Calculated properties

Task: estimate the rev-vdW-DF2 result for NH3* + Br* → NH2* + HBr* over Mo(110) at an Br precoverage of 3.6 per nm² (1.12 nm² cell) (remark: this method missed its lab check on clean surfaces' barriers).
Answer: activation energy Ea (reference: reactants adsorbed separately) 1.80 eV and reverse reaction barrier with respect to separately adsorbed products 0.27 eV

Task: estimate the rev-vdW-DF2 result for the reaction (MeCp)* + O* → cyclo[C(CH2)CHCHCHCH]* + OH* on Rh(211) (remark: this method missed its lab check).
Answer: activation energy Ea (reference: reactants adsorbed separately) 1.03 eV

Q: What does r²SCAN+rVV10//rev-vdW-DF2 give for the reaction cyclo[C(C(CH3)2)CHCHC(CH3)CHCH]* + O* → cyclo[C(C(CH2)(CH3))CHCHC(CH3)CHCH]* + OH* on Ru(0001) (remark: the same calculation in rev-vdW-DF2 missed its lab check)?
A: The activation energy Ea (reference: reactants adsorbed separately) is 1.56 eV.

Q: What does RPBE//rev-vdW-DF2 give for the step from cyclo[CCH2CH2CCHCH2CH2CH]* and O* (initial state) to cyclo[CCCH2CH2CCHCH2CH2]* and OH* (final state) on the Ir(211) facet (remark: a much lower path may exist)?
A: The activation energy Ea (reference: reactants adsorbed separately) is 2.21 eV.

Q: What does r²SCAN+rVV10//rev-vdW-DF2 give for the RuCl2* + H* -> RuCl* + HCl* step on the Al-terminated RuAl(100) slab (remark: the same calculation in rev-vdW-DF2 missed its lab check; only an estimate, as no saddle converged)?
A: The activation energy Ea (reference: reactants adsorbed separately) is 1.60 eV.

Task: estimate the rev-vdW-DF2 result for the reaction Ru(Me-amd)2* + H* → Ru(Me-amd)* + HMe-amd* on Ru/Si-terminated CsCl-type RuSi(110) (HMe-amd: N,N'-dimethylacetamidine, Me-amd: N,N'-dimethylacetamidinate) (remark: this method missed its lab check; the barrier may be far too high, as the path may not begin at the reactant's lowest pose; DFT didn't follow the whole path).
Answer: activation energy Ea (reference: reactants adsorbed separately) 2.07 eV

Q: What does rev-vdW-DF2 give for the surface reaction MoOCl4* + Si* → MoOCl3* + SiCl* on the Si-terminated Mo3Si(110) surface (remark: this method missed its lab check)?
A: The activation energy Ea (reference: reactants adsorbed separately) is 0.64 eV.

Task: estimate the optB88-vdW//rev-vdW-DF2 result for the step from cyclo[CCHCH2CHCHCHCHCH]* and O* (initial state) to cyclo[CCCH2CHCHCHCHCH]* and OH* (final state) on the Cu(111) facet (remark: the same calculation in rev-vdW-DF2 missed its lab check).
Answer: activation energy Ea (reference: reactants adsorbed separately) 0.79 eV

Q: What does RPBE//rev-vdW-DF2 give for H2(ads) + F(ads) → HF(ads) + H(ads) on Si-terminated tetragonal WSi2(112)?
A: The activation energy Ea (reference: reactants adsorbed separately) is 1.82 eV.

Task: estimate the r²SCAN+rVV10//rev-vdW-DF2 result for Si2H6* + F* → SiH3SiH2* + HF* on Si-terminated tetragonal MoSi2(112) (remark: the same calculation in rev-vdW-DF2 missed its lab check; a lower path, on which other bonds change too, may exist).
Answer: activation energy Ea (reference: reactants adsorbed separately) 1.96 eV

Task: estimate the r²SCAN+rVV10//rev-vdW-DF2 result for Ni(CH2CHCH2)* + H* → Ni* + CH3CHCH2* on Ni/Si-terminated NiSi(111) (remark: the same calculation in rev-vdW-DF2 missed its lab check; the saddle is only one stage's, and another may be higher; DFT didn't follow the whole path).
Answer: activation energy Ea (reference: reactants adsorbed separately) 1.50 eV

Q: What does RPBE//rev-vdW-DF2 give for the reaction TiI4* + SiH3* → TiI3* + SiH3I* on Si-terminated C49-TiSi2(021) (axes a < c < b) (remark: the surface itself rearranges; further bonds break past the saddle)?
A: The activation energy Ea (reference: reactants adsorbed separately) is 1.47 eV.

Q: What does r²SCAN+rVV10//rev-vdW-DF2 give for SiH4_ads + Cl_ads → SiH3_ads + HCl_ads over IrSi(011) with Si termination (cell axes b < a < c) (remark: the same calculation in rev-vdW-DF2 missed its lab check)?
A: The activation energy Ea (reference: reactants adsorbed separately) is 1.31 eV.

Task: estimate the optB88-vdW//rev-vdW-DF2 result for the surface reaction TiH(CH3)Cl2(ads) + H(ads) → Ti(CH3)Cl2(ads) + H2(ads) on γ-TiAl(110), Al-terminated (remark: the same calculation in rev-vdW-DF2 missed its lab check; the saddle is only one stage's, and another may be higher; DFT didn't follow the whole path).
Answer: activation energy Ea (reference: reactants adsorbed separately) 1.57 eV

Q: What does r²SCAN+rVV10//rev-vdW-DF2 give for the reaction WO2Cl2* + Zn* → WO2Cl* + ZnCl* on the W(110) surface (remark: the same calculation in rev-vdW-DF2 missed its lab check; a pose with a barely broken bond is lower; only an estimate, as no saddle converged)?
A: The activation energy Ea (reference: reactants adsorbed separately) is 0.29 eV.